First-principles data

Task: estimate the scalar-relativistic ωB97M-V result for an isolated pair of neutral Al and Cl atoms (lowest electronic state found, relative to the separate atoms) (remark: not checked against measurements).
Answer: interaction energy (1.5 Å apart) 2.604 eV, interaction energy (1.6 Å apart) -0.688 eV and interaction energy (1.8 Å apart) -4.061 eV

Task: estimate the scalar-relativistic Hartree-Fock result for a neutral Pd atom interacting with a neutral W atom in vacuum (lowest potential curve found, separated-atom asymptote set to zero) (remark: not checked against measurements; lacks spin-orbit coupling, which matters here).
Answer: interaction energy (1.8 Å apart) 6.762 eV, interaction energy (2 Å apart) 2.695 eV and interaction energy (2.2 Å apart) 1.026 eV